DFT results

Task: estimate the r2SCAN+D3(BJ)-ATM result for zinc-blende AlP in F-43m (+3.6% uniaxial strain along [111]).
Answer: lowest Γ-point phonon frequency excluding acoustic modes (imaginary reported as negative) 422.6 cm-1, orientationally averaged electronic relative permittivity εr,∞ 7.372, mean long-wavelength refractive index 2.715 and birefringence n∥ − n⊥ relative to the optic axis 0.050
Experimentally, unstrained AlP (F-43m) has an electronic permittivity of 7.54. Experimentally, unstrained AlP (zincblende, F-43m) has a refractive index of 3 (at 500 nm).

Q: What does WC give for Pt2B (platinum boride) in Pnnm, no. 58?
A: The electronic density of states near the Fermi level (within about 0.4 eV) is 0.313 states/eV per atom.

Q: What does hybrid DFT (HSE06) give for CoFeSb in P4/nmm?
A: The electronic density of states near the Fermi level (within about 0.2 eV) is 0.245 states/eV per atom, the spin polarisation near the Fermi level is 6.52 % and the highest spin magnetic moment among all atomic sites is 3.218 μ_B.

Task: estimate the SCAN result for intermetallic NbNi2Mg in P4/mmm, no. 123 (on the lattice of NbNi2In).
Answer: electronic density of states near the Fermi level (within about 0.2 eV) 0.562 states/eV per atom and Fermi velocity averaged over the Fermi surface 3.879 10⁵ m/s

Task: estimate the r2SCAN+rVV10 result for MnSeTe in P3m1, no. 156.
Answer: cell volume per atom 23.5 Å3/atom

Task: estimate the DFT (r2SCAN) result for CaIn4Sb2 (calcium indium antimonide) in R-3m, no. 166 (remark: without LO-TO splitting).
Answer: maximum zone-center phonon frequency (no LO-TO splitting) 174 cm-1

Q: What does DFT-PBEsol give for YCuSi in P-62m?
A: The electronic density of states near the Fermi level (within about 0.2 eV) is 0.161 states/eV per atom, the G_VRH is 63.01 GPa, the Young's modulus E in the Hill approximation is 157.6 GPa, the single-crystal elastic constant C11 is 162.1 GPa, the single-crystal elastic constant C12 is 67.94 GPa and the single-crystal elastic constant C13 is 73.69 GPa.

Q: What does r2SCAN+rVV10 give for Ti5Ta in P-62m?
A: The cell volume per atom is 17.3 Å3/atom.

Task: estimate the DFT-PBEsol result for InAuZrCl6 in P3m1 (remark: doubtful: the cell and its end members may not have kept one structure).
Answer: E_mix (ref. In2ZrCl6 and Au2ZrCl6, both P-3m1) -0.014 meV atom⁻¹

Task: estimate the DFT-PBEsol result for InGaPoSe2 in Cc.
Answer: average nearest-neighbor distance at the 2-coordinate Po site 2.746 Å

Q: What does DFT (r2SCAN) give for RbCdYBr5Cl in P1 (+2% uniaxial strain along [001], other dimensions held)?
A: The mean nearest-neighbour (NN) spacing is 2.799 Å, the shortest Y nearest-neighbour distance is 2.633 Å and the longest center-to-vertex distance in the Y coordination polyhedron is 2.816 Å.

Task: estimate the hybrid DFT (HSE06) result for NaAuS2 (sodium gold sulfide) in P4/mbm, no. 127.
Answer: computed direct band gap 1.914 eV

Task: estimate the AM05 result for intermetallic TiTaNbAl5 in P4/mmm, no. 123.
Answer: E_f -0.34 eV/atom

Q: What does DFT-PBEsol give for Ag2HgSnS2TeSe in P1, no. 1 (remark: without LO-TO splitting)?
A: The maximum zone-center phonon frequency (no LO-TO splitting) is 314 cm-1.

Task: estimate the r2SCAN+SOC result for Ru2N (ruthenium nitride) in Pnnm, no. 58.
Answer: electronic density of states near the Fermi level (within about 0.4 eV) 0.832 states/eV per atom

Task: estimate the PET-OMat-S (machine-learned potential) result for Co2Ir in P-6m2 (remark: not the ground state).
Answer: E_f 0.04 eV/atom

Q: What does DFT (LDA) give for intermetallic CaLa2Ga3 in P4/mmm, no. 123?
A: The electronic density of states near the Fermi level (within about 0.2 eV) is 0.802 states/eV per atom.

Q: What does HSE06+D3(BJ) give for PtS2 in P63mc (+1.6% biaxial strain in the (0001) plane, other dimensions held)?
A: The computed band gap Eg is 1.44 eV.
In experiments on unstrained PtS2 (P-3m1), the band gap is 0.95 eV.

Task: estimate the DFT-PBEsol result for intermetallic Au2AgZn in P4/mmm, no. 123.
Answer: orientation-averaged ρλ product 8.817 10⁻¹⁶ Ω m², bulk resistivity × MFP, basal plane 8.155 10⁻¹⁶ Ω m², ρλ figure of merit for c-axis transport 10.53 10⁻¹⁶ Ω m², Hill-averaged Poisson ratio 0.418, longitudinal wave speed cL in a polycrystal 3.469 km/s and transverse sound velocity vt of the polycrystalline aggregate 1.301 km/s

Q: What does DFT (r2SCAN) give for MgSiPSb in Cc, no. 9?
A: The computed band gap Eg is 1.20 eV.

Task: estimate the r2SCAN+D3(BJ) result for Cd2BiSbO6 in R-3, no. 148 (on the lattice of Zn2BiSbO6).
Answer: lowest Γ-point phonon frequency excluding acoustic modes (imaginary reported as negative) 76.30 cm-1, orientationally averaged electronic relative permittivity εr,∞ 4.734, mean long-wavelength refractive index 2.176 and birefringence n∥ − n⊥ relative to the optic axis 0.088

Q: What does HISS give for InB3Sb4 in Cm, no. 8?
A: The cell volume per atom is 21.2 Å3/atom.

Q: What does DFT-PBEsol give for Ga2Al2N3As in Cm?
A: The E_f is -0.51 eV/atom.

Q: What does SOGGA11 give for NaNbSe3 (sodium niobium selenide) in R-3, no. 148?
A: The computed band gap Eg is 1.04 eV.